{"formula": "Ar at the coincidence interface of Cu(111) with N-terminated TiN(111)", "case": "substituting for Cu 0.8 Å from the interface plane, one solute atom per 0.66 nm², matched at 4:3 surface cells, rotated by 30°, TiN strained by -2.4% and -2.4%", "xc": "r²SCAN", "remark": "not checked against measurements; an idealized interface, with no sites tried inside the TiN", "segregation energy from a substitutional site in bulk Cu (negative if bound) [eV]": -0.76}
{"formula": "Pt-doped Σ11 (113)[1-10] symmetric tilt grain boundary in fcc Cu", "case": "replacing Cu at the most compressed boundary site, coverage of one solute atom per 0.85 nm²", "xc": "r²SCAN", "remark": "this method missed its lab check", "segregation energy from a substitutional site in bulk Cu (negative if bound) [eV]": 0.04}